At the HSE06 on r2SCAN geometries level, a Zn atom (bonded to 4 O; 3.06 Å from the defect) at an O vacancy holding one H (charge +1; as H on metal; the missing O was bonded to 1 Ga and 2 Zn; nearest metals Ga at 1.7 Å, Zn at 1.8 Å, Zn at 2.4 Å, Zn at 3.3 Å and Zn at 3.4 Å) in low-density amorphous InGaZnO4 (5.53 g/cm³) (remark: such values missed their lab check; a learned potential made the glass) shows a quadrupole coupling C_Q of ⁶⁷Zn of 18.1 MHz.